DFT results

crystal  space group  theory  energy difference ΔE with respect to the P3̄m1 arrangement having 50% dissimilar-atom pairs [meV atom⁻¹]
InScN2  P3m1  r2SCAN+rVV10  3.095
Cu2SnBi  P-6m2  PET-OMat-S (machine-learned potential)  -3.328